[PBEsol on HSE06 geometries] monoclinic O₂Zr, sulfur-on-oxygen substitution (S_O), charge +3, spin 1/2, on the O site with 3 Zr at a mean 2.09 Å, about C1 symmetry, nucleus: Zr with 6 O at 2.03 to 2.30 Å and 1 S at 2.98 Å, 2.98 Å from the atom with the most spin (remark: this charge is never the stable one; the isotropic part is numerically unsure by about 3 MHz; the isotropic part lacks core polarization): isotropic ⁹¹Zr hyperfine coupling a = -1.62 MHz